[PBEsol on rescaled r2SCAN geometries] cubic NiSi2 in Fm-3m, bound F–vacancy pair, with the vacancy on the Ni site,, F-Si coordination number 2, one Si leaves its site to form the antisite Si_Ni (remark: not checked against measurements): binding energy of interstitial fluorine to the vacancy excluding ZPE (positive for attraction) = 0.38 eV, trapping energy of interstitial fluorine at the vacancy (positive if trapping is favourable, including r2SCAN zero-point energy) = 0.36 eV
[PBEsol on rescaled r2SCAN geometries] trigonal CW2 in P-31m, bound F–vacancy pair, with the vacancy on the C site,, energetically preferred site on the carbon sublattice, fluorine adjacent to 6 W and 1 C (remark: not checked against measurements; includes the vacancy's move to another kind of site): binding energy of interstitial fluorine to the vacancy excluding ZPE (positive for attraction) = -0.01 eV, trapping energy of interstitial fluorine at the vacancy (positive if trapping is favourable, including r2SCAN zero-point energy) = -0.02 eV
[r2SCAN+rVV10 on rescaled r2SCAN geometries] orthorhombic IrSi in Pnma, bound F–vacancy pair, with the vacancy on the Ir site,, 1 Si and 1 Ir around the fluorine atom (remark: not checked against measurements): binding energy of interstitial fluorine to the vacancy excluding ZPE (positive for attraction) = 2.45 eV, trapping energy of interstitial fluorine at the vacancy (positive if trapping is favourable, including r2SCAN zero-point energy) = 2.45 eV